monoclinic GaAl2Cd3As3Se3 (space group Cm) by r²SCAN+D4 (remark: doubtful: it includes the strain energy of another functional's geometry) -> mixing energy relative to CdAlAsSe and CdGaAsSe in the R3m structure 1.042 meV per atom